DFT results

## SiO2(101)-supported Pd_6 (α-cristobalite phase, 2.4 –OSiMe3 and 2.4 –OH per nm² of surface)
r2SCAN+rVV10 results
remark: this method missed its lab check; reactions weren't searched for, so a lower one may exist
energy of the surface-bond-breaking configuration relative to the lowest-energy intact configuration: 0.05 eV

## Mg_4 adsorbed on the (2×2) O(hcp)/Ru(0001) surface at 0.25 ML O coverage
r2SCAN+rVV10 results
remark: the slab's magnetism may be an artefact; this method missed its lab check; reactions weren't searched for, so a lower one may exist
energy of the surface-bond-breaking configuration relative to the lowest-energy intact configuration: -3.07 eV